Calculated properties

When the band of the rock of GeH3 bonded to Ge (2 modes per cell) at the reacting site after the step GeH4(g) → GeH3* + H* (at the two atoms of one dimer (bare Ge and bare Ge)) on otherwise H-passivated Si(001)-(2×1) surface (2.4 nm² surface cell) is calculated with DFT (PBEsol) (remark: not checked against measurements; the product may have lower forms), the infrared band strength per cell for out-of-plane polarisation is 1.2 km/mol.